Computed values

P4S10 (R3c) / r2SCAN+rVV10 / bulk elastic modulus 8 GPa